Within r2SCAN+D4, trigonal PtBiSb (No. 156) is found to have a volume of 25.4 Å³/atom.